{"formula": "ordered Si0.5Ge0.5", "sg": "No. 44", "case": "-1.5% (001) biaxial strain, out-of-plane dimension fixed", "xc": "DFT-LDA", "E_strain [meV per atom]": 6.058, "mean in-plane stress (negative in compression) [GPa]": -3.071}